First-principles data

Task: estimate the MACE-MPA-0 (machine-learned potential) result for monoclinic MgBe5B4O12 (P2/m).
Answer: highest zone-center phonon frequency of the computed cell 1301 1/cm

Task: estimate the DFT (LDA) result for hexagonal Y4AsPSe3 (P-6m2).
Answer: highest zone-center phonon frequency of the computed cell 263.8 1/cm

Q: What does PET-OMAD-S (machine-learned potential) give for orthorhombic scandium aluminum indium nitride (Sc6AlInN8) (Pmm2)?
A: The highest zone-center phonon frequency of the computed cell is 685.0 1/cm and the mixing enthalpy with respect to Pmmm Sc3InN4 and Pmmm Sc3AlN4 is -1.197 meV per atom.

Q: What does PW91 give for tetragonal SrCaScVO6 (I-4)?
A: The highest zone-center phonon frequency of the computed cell is 778.2 1/cm.

Task: estimate the PBEsol+D3(BJ) result for CsRbSnI6 (F-43m).
Answer: highest zone-center phonon frequency of the computed cell 174.3 1/cm

Q: What does PET-MAD-S 1.6+D3(BJ) (machine-learned potential) give for rhombohedral TaVMoWO11 (R3m)?
A: The highest zone-center phonon frequency of the computed cell is 1037 1/cm and the mixing enthalpy with respect to R3m TaVMo2O11 and R3m TaVW2O11 is -0.218 meV per atom.

Q: What does MACE-MPA-0 (machine-learned potential) give for V2CoNi3Sn2 (Pn-3m)?
A: The highest zone-center phonon frequency of the computed cell is 223.7 1/cm.

Q: What does SevenNet-l3i5+D3(BJ) (machine-learned potential) give for Zn2CdSn3O6 (Cm)?
A: The highest zone-center phonon frequency of the computed cell is 525.6 1/cm and the mixing enthalpy with respect to Cm CdSnO2 and Cm ZnSnO2 is 3.507 meV per atom.

Task: estimate the DFT-r2SCAN result for monoclinic yttrium gallium aluminum nitride (Y2GaAlN4) (Cm).
Answer: highest zone-center phonon frequency of the computed cell 710.7 1/cm

Q: What does DFT-r2SCAN give for cubic aluminum nitride (AlN) (Fm-3m)?
A: The highest zone-center phonon frequency of the computed cell is 747.0 1/cm.

Task: estimate the DFT (LDA) result for zinc blende CdSe.
Answer: highest zone-center phonon frequency of the computed cell 202.6 1/cm

Task: estimate the DFT-PBEsol result for Rb2Mg2Br3I3 (P-6m2).
Answer: highest zone-center phonon frequency of the computed cell 305.8 1/cm

Task: estimate the MACE-MPA-0 (machine-learned potential) result for cubic Zn-Pb compound Zn3Pb (Pm-3m).
Answer: highest zone-center phonon frequency of the computed cell 96.42 1/cm

Q: What does AM05 give for orthorhombic ordered Al0.5Ga0.5H3 (Imma)?
A: The highest zone-center phonon frequency of the computed cell is 1783 1/cm and the mixing enthalpy with respect to Fd-3m AlH3 and Fd-3m GaH3 is 9.956 meV per atom.

Task: estimate the DFT-PBE result for Na5Li3O4 (P-43m).
Answer: highest zone-center phonon frequency of the computed cell 429.3 1/cm

Q: What does MACE-MPA-0+D3(BJ) (machine-learned potential) give for HfGeSn2O8 (I-4m2)?
A: The highest zone-center phonon frequency of the computed cell is 914.5 1/cm.